DFT results

| Formula | System | Theory | Remark | per-cell infrared absorption intensity for light polarized normal to the surface [km/mol] |
|---|---|---|---|---|
| amorphous SiO2 with 4.1 OH per nm² | band of the bend of OH bonded to Si (mixed with the Si-O stretch of OH bonded to Si; the lower in wavenumber of 2 such; 3 modes per cell) at the reacting site after the step O-H* + HfCl4 → O-HfCl3* + HCl, 1.5 nm² cell | rev-vdW-DF2 | not checked against measurements; one small patch, and a learned potential made the glass; the product may have lower forms | 30 |